Task: estimate the r2SCAN+rVV10 result for a free-standing (111) slab of polar orthorhombic (Pca21) Hf₀.₅Zr₀.₅O₂ with 5 cation layers (P along c, Hf and Zr ordered on alternate planes, 4 NH substituted for as many O per 45 Å² on each face) (remark: not checked against measurements).
Answer: mean N–cation bond length, N with CN = 4 (cations), inside the film 2.11 Å and mean Bader charge of N bound to 4 cations inside the film -1.66 e